First-principles data

Within mBEEF, C$_6$H$_2$B$_2$F$_2$Se$_4$ (No. 2) (remark: doubtful) is found to have an electron band mass of 1.23 m0.
Within TASK, BiSc3O6 (R-3) is found to have an electron band mass of 1.58 m0.
Within PBEsol, Sn$_4$Ti$_2$SrBaO$_{12}$ (No. 107) (-1% (001) biaxial strain) (remark: doubtful) is found to have an electron band mass of 0.74 m0.
Within HLE16, C$_3$IN (No. 11) (pressure: 3 GPa) is found to have an electron band mass of 1.03 m0.